crystal, symmetry, functional, result
tetragonal LaVO4, -, DFT-r2SCAN, depth of the self-trapped hole's level 1.06 eV; hole self-trapping energy 0.40 eV
Mg3WN4, I-43m, DFT-r2SCAN, density 6.41 g/cm³; energy above competing phases 78 meV/atom; cohesive energy 5.03 eV/atom
GeB4O7, Pmn21, DFT-HSE06, volume 8.4 Å³/atom
LiTl8YCu6F24, Pm-3, DFT-r2SCAN, shear modulus 25 GPa; Young's modulus 65 GPa